Simulation summary

aqueous conversion of [Sc(HPO4)(H2O)5]⁺ (pentagonal bipyramidal, singlet, ligand bound by 2 phosphoryl O, protonated at phosphoryl O) to [Sc(H2PO4)(OH)(H2O)5]⁺ (capped trigonal prismatic, singlet, ligand bound by 1 phosphoryl O, protonated at phosphoryl O ×2), balanced by liquid water; ligand, in any protonation state: phosphate by ωB97M-V/SMD//B3LYP-D4 with no outer waters (remark: not checked against measurements) => ΔG°(25 °C) 15.1 kJ mol⁻¹